{"compound": "GeP", "space_group": "P3m1", "method": "r2SCAN+D4", "D_calc [g/cm^3]": 3.88, "E_hull (compound itself excluded from the hull) [meV atom⁻¹]": 116, "electronic DOS g(EF) [per eV per atom]": 0.18, "experimental value": "GeP (tetragonal high-pressure phase (distorted NaCl), quenched, I4mm): density 4.9 g/cm³ (X-ray density)"}
{"compound": "Ba2PdO3", "space_group": "No. 71", "method": "r2SCANh", "E_f [eV atom⁻¹]": -2.2}